rock-salt scandium nitride in No. 225, neutral missing N atom, 54-site supercell, μ_Sc at the Sc-rich limit | SevenNet-0 (machine-learned potential) | defect formation enthalpy ΔHf -0.79 eV
SnGeSi in No. 156, neutral antisite Sn on the Si sublattice (next to 4 Sn), 24-atom supercell, referenced to the pure elements | TPSS (remark: doubtful: it includes the strain energy of another functional's geometry) | defect formation enthalpy ΔHf 0.26 eV
TiWSe2Te2 in No. 187, neutral antisite W on the Ti sublattice, periodic cell with 24 atoms | rev-vdW-DF2 | average DOS within approximately ±0.4 eV of the Fermi level 0.488 states/eV per atom
RbAu5 in P6/mmm | AM05 (remark: doubtful) | average DOS within approximately ±0.4 eV of the Fermi level 0.230 states/eV per atom
BiPb in No. 123 | PBEsol | cell volume per atom 30.3 A^3/atom
ZnSiN2 in R3m, C substituting for N (next to 1 Si), 1 in 14 | MACE-MPA-0 (machine-learned potential) | substitution energy E_sub 2.47 eV
CdI2-type tin diselenide, neutral Cu in an interstitial position, 27-site supercell, μ_Se at the Se-rich limit | r2SCAN+D3(BJ) | defect formation enthalpy ΔHf 0.61 eV
cubic antiperovskite lithium oxychloride | PBE | calculated max. energy gap near EF 4.877 eV | calculated energy separation between the highest filled and lowest empty states 4.877 eV
rutile VO2 in P42/mnm, (100) surface, 9.1 Å film | PBEsol | work function φ 5.74 eV; vs experiment: VO2 (P21/c): work function = 4.81 eV
Cd3ZnMg2O6 in No. 8 | PBEsol | energy relative to the composition-weighted average of Mg5ZnO6 and ZnCd5O6 in their P31m forms -1.229 meV per atom
ordered In0.6Ga0.4As0.6Sb0.4 (11-20) in No. 160, 8.8 Å thick film | PET-OMat-S+D3(BJ) (machine-learned potential) | surface energy per unit area 0.58 J/m^2
SnAg3 (100) in No. 59, 9.5 Å thick film | LDA | surface energy per unit area 0.85 J/m^2
nickel (111) in No. 225, 10.0 Å thick film | PBEsol | average DOS within approximately ±0.2 eV of the Fermi level 1.746 states/eV per atom | spin polarisation in the vicinity of the Fermi level -80.71 % | largest single-site spin moment (m_max) 0.642 Bohr magnetons
Zr4Sc2GaTe2 in Amm2 | PET-OMat-S (machine-learned potential) | ΔHf -0.63 eV per atom
tetragonal tin monoxide, nanosheet, 1L | PBE+D3(BJ) | electron affinity (EA) 2.37 eV; vs experiment: SnO (P4/nmm): electron affinity = 3.8 eV (printed film about 4 nm thick, UPS)
ordered Mg0.5Cd0.25Zn0.25O (11-20) in No. 156, 6.6 Å thick film | PBE+D3 | electron affinity (EA) 4.00 eV
ordered AlP0.5As0.5 in No. 160, Se-on-As substitution, +1.5% (0001) biaxial strain ({111} of the parent cubic lattice), 1 out of 7 replaced | PBEsol | cell parameter a 4.001 Å | cell parameter along the c axis 19.08 Å | ⟨dNN⟩ (dopant site, 4-fold coordination) 2.541 Å | relative change in volume per atom -0.339 %
ordered Cs0.5Na0.5F (11-20) in No. 166, 7.6 Å thick film | HSEsol | electron affinity (EA) 0.89 eV
manganese telluride, thin (110)-oriented layer, slab thickness of about 10 Å | PBEsol (remark: not the ground state) | calculated energy gap 0.00 eV
Al2InSbAs2 (100) in No. 44, 8.4 Å thick film | HSE06 | calculated smallest valence-to-conduction band gap at the same k-point 1.790 eV
ordered Ge0.5Si2.5N4 in No. 166, neutral missing N atom (next to 4 Si), 28-atom supercell, referenced to the pure elements | PET-OMat-S (machine-learned potential) | defect formation enthalpy ΔHf 4.18 eV
Td-tungsten ditelluride, nanosheet, 1L | optB86b-vdW | average DOS within approximately ±0.2 eV of the Fermi level 0.172 states/eV per atom
SrI2 in Pnma, (100) surface, 6.3 Å film | PBE | surface energy per unit area 0.06 J/m^2
Nb2CN in No. 164 | PET-MAD-S 1.6 (machine-learned potential) | cell volume per atom 11.0 A^3/atom